DFT results

| crystal | symmetry | theory | modulus of rigidity (G) [GPa] | Young's modulus (Y) [GPa] | experiment |
|---|---|---|---|---|---|
| BeCu2SnTe4 | #82 | r²SCAN+rVV10 | 28 | 71 | - |
| S2Sc3Se | #71 | r2SCAN | 55 | 139 | - |
| Si2Te | #59 | r2SCAN | 25 | 59 | - |
| Ge2Se3 | #14 | r²SCAN+rVV10 | 15 | 38 | Ge2Se3 (amorphous): shear modulus 8.86 GPa (glass, listed for glass transition range) |
| ilmenite-type MnGeO3 | R-3 | r2SCAN | 65 | 174 | - |
| V2RhC | P63/mmc | r2SCAN | 112 | 294 | - |
| AgInSe4Si | #82 | r²SCAN+rVV10 | 13 | 36 | - |
| F5OSSm3 | #6 | r2SCAN | 55 | 140 | - |
| F10Mn3Rb4 | #139 | r²SCAN+U | 25 | 66 | - |
| Al2Ti | #194 | r2SCAN | 93 | 223 | - |
| NZr3 | #167 | r2SCAN | 69 | 178 | - |
| Co2CrTi3 | #164 | r²SCAN+rVV10 | 62 | 158 | - |
| manganocolumbite (manganese niobate) | - | r2SCAN | 66 | 171 | - |
| As4GeSe4 | #164 | r²SCAN+rVV10 | 28 | 68 | - |
| BCeRu2 | #62 | r2SCAN | 58 | 153 | - |
| Ba2O8Sn3 | #12 | r2SCAN | 37 | 100 | - |